Calculated properties

RPBE ΔSCF on r²SCAN+rVV10 geometries run on pristine NiAl(110), surface Ni atom (bonded to 6 Al and 4 Ni, and to Ga of the adsorbate; 0.2 Å below the adsorbate-free surface's top heavy atom) beside intact adsorbed GaCl3, θ = 1.08 nm⁻² (remark: its lab check passed, but had no case like this; at best metastable, as a reacted form is lower) finished: core-level Ni 2p3/2 binding energy (from the Fermi level, calibrated to one measured line) = 853.14 eV, core-level Ni 2p3/2 binding-energy shift (relative to the substrate's own line) = 0.27 eV
RPBE ΔSCF on r²SCAN+rVV10 geometries run on clean NiSi(010) surface (indexed in Pnma with b as the shortest axis), surface Ni atom (bonded to H and 4 Si, and to Si of the adsorbate; 0.2 Å above the adsorbate-free surface's top heavy atom) beside intact adsorbed SiH3, θ = 0.89 nm⁻² (remark: its lab check passed, but had no case like this; the thin slab distorts; the surface is metastable, as it has a lower form; its calibration, in a metal, may not carry over; at best metastable, as a reacted form is lower) finished: core-level Ni 2p3/2 binding energy (from the Fermi level, calibrated to one measured line) = 853.17 eV